{"formula": "C: diamond with 4 H added, in charge state −1, structure cc029a", "xc": "PBEsol", "E − E_start [eV]": -5.89}
{"formula": "Si: silicon with 1 P added and 3 Si removed, in charge state +1, structure 025eb3", "xc": "r2SCAN", "E − E_start [eV]": -1.66}
{"formula": "MoS2: monolayer MoS2 with 2 O and 1 H added, and 1 Mo removed, structure 61dc05", "xc": "PBEsol", "E − E_start [eV]": -3.84}
{"formula": "WS2: monolayer WS2 with 1 S and 3 H added, structure f57de7", "xc": "r2SCAN", "E − E_start [eV]": -2.05}
{"formula": "Al2O3: α-Al2O3 with 1 Al, 1 F and 2 N added, and 3 O removed, in charge state +2, structure 3cfcc1", "xc": "PBEsol", "E − E_start [eV]": -0.29}
{"formula": "HfO2: monoclinic HfO2 with 4 O added, structure 067565", "xc": "PBEsol", "E − E_start [eV]": -0.50}
{"formula": "SiC: 4H-SiC with 1 C, 1 O and 1 P added, in charge state −1, structure a7697f", "xc": "PBEsol", "E − E_start [eV]": -5.81}
{"formula": "ZrO2: monoclinic ZrO2 with 1 C and 1 Y added, and 1 Zr removed, in charge state −1, structure 58feee", "xc": "PBEsol", "E − E_start [eV]": 0.95}
{"formula": "AlN: AlN with 3 N, 1 Sc and 1 Si added, and 2 Al removed, in charge state +1, structure 88b534", "xc": "PBEsol", "E − E_start [eV]": -0.10}
{"formula": "BN: monolayer hexagonal BN with 3 Si added, structure 7e88e7", "xc": "r2SCAN", "E − E_start [eV]": -8.01}
{"formula": "Cu: the Cu(111) surface with 2 C and 3 O added, structure 95de7a", "xc": "r2SCAN", "E − E_start [eV]": -0.97}
{"formula": "GaN: GaN with 1 C, 1 Ga and 1 O added, and 2 N removed, in charge state +1, structure f07102", "xc": "PBEsol", "E − E_start [eV]": -0.20}
{"formula": "Ru: the Ru(0001) surface with 1 N, 1 O, 1 Ru and 1 H added, structure 8fece1", "xc": "PBEsol", "E − E_start [eV]": -0.91}
{"formula": "MoSe2: monolayer MoSe2 with 1 C, 1 O and 1 H added, and 1 Se removed, structure d8c86e", "xc": "r2SCAN", "E − E_start [eV]": -0.72}